A Ga atom (bonded to 4 O at 1.83 to 1.86 Å) in low-density a-InGaZnO₄ (ρ = 5.53 g/cm³) (quenched structure 3, no defects) was studied in LAK on r²SCAN geometries (remark: such values missed their lab check; a learned potential made the glass), where its quadrupole coupling C_Q of ⁷¹Ga equals 16.3 MHz.

A Ga atom (bonded to 6 O at 1.90 to 2.09 Å) (the higher in coupling of 2 such) in amorphous Ga2O3 (defect-free, quenched sample 1) was studied in DFT (r2SCAN) (remark: such values missed their lab check; a learned potential made the glass), where its quadrupole coupling C_Q of ⁷¹Ga equals 7.8 MHz and its field-gradient asymmetry η equals 0.55.

A Ga atom (bonded to 4 O; 3.53 Å from the defect) at an O vacancy holding one H (charge +1; as H on metal; the missing O was bonded to 1 In and 2 Ga; nearest metals Ga at 1.8 Å, Ga at 2.2 Å, In at 2.5 Å, Ga at 2.8 Å and In at 3.6 Å) in a-In-Ga-O (cation ratio In:Ga = 1:1) was studied in DFT (r2SCAN) (remark: such values missed their lab check; a learned potential made the glass), where its quadrupole coupling C_Q of ⁷¹Ga equals 16.3 MHz and its field-gradient asymmetry η equals 0.51.

Within HSE06 on r²SCAN geometries, a Ga atom (bonded to 5 O; to 4 O without the defect; 2.35 Å from the defect) at interstitial H (charge +1; as a hydroxyl; nearest metals Ga at 2.4 Å, Zn at 2.6 Å, In at 2.6 Å, Ga at 2.7 Å and Zn at 2.9 Å) in In-Ga-Zn oxide (amorphous, 1:3:2 metal atomic ratio) (remark: such values missed their lab check; a learned potential made the glass) is found to have a quadrupole coupling C_Q of ⁷¹Ga of -12.9 MHz.

Within LAK on r²SCAN geometries, a Ga atom (bonded to 3 O and 1 H; to 4 O without the defect; 1.66 Å from the defect) at an O vacancy holding one H (charge +1; as H on metal; the missing O was bonded to 1 In and 2 Ga; nearest metals Ga at 1.7 Å, Ga at 1.9 Å, In at 2.2 Å, Ga at 3.4 Å and In at 3.4 Å) in amorphous In-Ga-Zn oxide (In:Ga:Zn = 1:4:1) (remark: such values missed their lab check; a learned potential made the glass) is found to have a quadrupole coupling C_Q of ⁷¹Ga of -26.7 MHz.

Within r²SCAN with semicore states, a Ga atom (bonded to 4 O at 1.81 to 1.90 Å) in amorphous In-Ga-Zn oxide (In:Ga:Zn = 1:3:6) (defect-free, quenched sample 1) (remark: such values missed their lab check; a learned potential made the glass) is found to have a quadrupole coupling C_Q of ⁷¹Ga of -20.7 MHz.

A Ga atom (bonded to 5 O; 2.49 Å from the defect) at interstitial H (charge -1; as H on metal; nearest metals Ga at 1.7 Å, Zn at 1.7 Å, Ga at 2.5 Å, Zn at 2.7 Å and Ga at 3.0 Å) in In-Ga-Zn oxide (amorphous, 1:2:1 metal atomic ratio) was studied in DFT (r2SCAN) (remark: such values missed their lab check; a learned potential made the glass; usually not the lowest form at this charge; includes a lasting rearrangement of the glass), where its quadrupole coupling C_Q of ⁷¹Ga equals -15.2 MHz and its field-gradient asymmetry η equals 0.40.

A Ga atom (bonded to 4 O; 3.99 Å from the defect) at an O vacancy (charge +2; the missing O was bonded to 1 In, 1 Ga and 2 Zn; nearest metals Zn at 2.4 Å, In at 2.4 Å, Zn at 2.6 Å, Ga at 2.8 Å and Ga at 3.6 Å) in amorphous In-Ga-Zn oxide (In:Ga:Zn = 1:1:2) was studied in DFT (r2SCAN) (remark: such values missed their lab check; a learned potential made the glass; includes a lasting rearrangement of the glass), where its quadrupole coupling C_Q of ⁷¹Ga equals 10.6 MHz and its field-gradient asymmetry η equals 0.48.